Within r2SCAN+rVV10, a C atom (in C5H7O; bonded to 3 H and C; one of 2 alike) of reacted acetylacetone (enol) (split into C5H7O (on Ti), O (on Ti) and H (on Ti)) on bare Ti(0001) (coverage 0.84 per nm²) (remark: other products may be lower) is found to have a shortest C-H bond distance of 1.09 Å, a maximum bond distance r_max(C–H) of 1.10 Å, a C-C bond distance of 1.51 Å and a vertical distance above the highest heavy atom of the adsorbate-free surface of 2.8 Å.

A C atom (in C4H11GaN2; bonded to 2 H and N) of the adsorbed product of the step O-Ga(NMe2)2* + H → O-Ga(NMe2)(NMeCH2)* + H2 (earlier: Ga(NMe2)3 monomer binds at O-H and loses NMe2 as HNMe2) on α-cristobalite SiO2(101) with 4.9 single silanols per nm² (coverage 0.61 per nm²) was studied in r2SCAN+rVV10 (remark: the product may have lower forms), where its shortest C-H bond distance equals 1.08 Å, its maximum bond distance r_max(C–H) equals 1.09 Å, its carbon–nitrogen bond length equals 1.38 Å and its vertical distance above the highest heavy atom of the adsorbate-free surface equals 1.5 Å.

Within r2SCAN+rVV10, a C atom (bonded to 3 H and N; one of 4 alike) of intact adsorbed SiMe2(NMe2)2 on non-crystalline HfO2 carrying 6.7 fluorine atoms per nm² of surface (surface concentration Γ = 0.84 nm⁻²) (remark: one small patch, and a learned potential made the glass; the surface is metastable, as it has a lower form) is found to have a shortest C-H bond distance of 1.09 Å, a maximum bond distance r_max(C–H) of 1.10 Å, a carbon–nitrogen bond length of 1.50 Å and a vertical distance above the highest heavy atom of the adsorbate-free surface of 0.4 Å.

Within r2SCAN+rVV10, a C atom (in C6H18HfN3; bonded to 3 H and N; one of 6 alike) of the adsorbed product of the step S-H* + Hf(NMe2)4 → S-Hf(NMe2)3* + HNMe2 on (SH + H)/Ge(100)-(2×1) (one pair per dimer, all SH on one side of the row) (surface concentration Γ = 0.78 nm⁻²) (remark: the product may have lower forms) is found to have a shortest C-H bond distance of 1.09 Å, a maximum bond distance r_max(C–H) of 1.10 Å, a carbon–nitrogen bond length of 1.44 Å and a vertical distance above the highest heavy atom of the adsorbate-free surface of 4.4 Å.

A C atom (bonded to 3 H and C) of intact adsorbed BuSH on bare Co(0001) slab (surface concentration Γ = 1.19 nm⁻²) was studied in r2SCAN+rVV10 (remark: at best metastable, as a reacted form is lower), where its shortest C-H bond distance equals 1.09 Å, its maximum bond distance r_max(C–H) equals 1.10 Å, its C-C bond distance equals 1.52 Å and its vertical distance above the highest heavy atom of the adsorbate-free surface equals 3.9 Å.

A C atom (bonded to 3 H and N; C-N 1.47 Å; one of 3 alike) of intact adsorbed Hf(NEtMe)4 on O-precovered Ru(0001) (0.25 ML, hcp sites, 2×2) (surface concentration Γ = 0.57 nm⁻²) was studied in r2SCAN+rVV10, where its shortest C-H bond distance equals 1.09 Å, its maximum bond distance r_max(C–H) equals 1.10 Å and its vertical distance above the highest heavy atom of the adsorbate-free surface equals 1.8 Å.

A C atom (bonded to 3 H and N; C-N 1.42 Å) of intact adsorbed Ta(NMe2)5 on hydroxylated monoclinic ZrO2 (-111) facet with 4.5 μ-OH groups per nm² (surface concentration Γ = 0.75 nm⁻²) was studied in r2SCAN+rVV10 (remark: at best metastable, as a reacted form is lower; a bond of the surface opens), where its shortest C-H bond distance equals 1.10 Å, its maximum bond distance r_max(C–H) equals 1.12 Å and its vertical distance above the highest heavy atom of the adsorbate-free surface equals 1.2 Å.

Within r2SCAN+rVV10, a C atom (bonded to 2 H and 2 C) of intact adsorbed EtCOOH on bare TiO2 anatase (101) surface (surface concentration Γ = 0.86 nm⁻²) is found to have a shortest C-H bond distance of 1.09 Å, a maximum bond distance r_max(C–H) of 1.10 Å, a shortest C–C bond of 1.50 Å, a max. C-C bond distance of 1.53 Å and a vertical distance above the highest heavy atom of the adsorbate-free surface of 3.0 Å.